With r2SCAN meta-GGA, we obtain for Al diffusion along the (11-21)[1-100] symmetric tilt grain boundary in hcp Ru (remark: this method missed its lab check) an Al–V pair migration energy along [1-100] (Ru sites) of 1.42 eV and an Al–V pair migration energy along [11-2-6] (Ru sites) of 1.42 eV.